Q: What does r²SCAN give for Pt$_{4}$Pd$_{3}$NiSi$_{8}$ (space group Pm) (+2% biaxial strain parallel to (001))?
A: The density of electronic states g(E) within roughly 0.4 eV on either side of the Fermi level is 0.271 states/eV per atom and the average in-plane stress (tensile positive) is 5.545 GPa.

Q: What does MS2 give for cubic RbPbI$_{3}$ (in the CsPbI$_{3}$ lattice)?
A: The reciprocal of the direction-averaged inverse hole effective mass is 0.124 m0.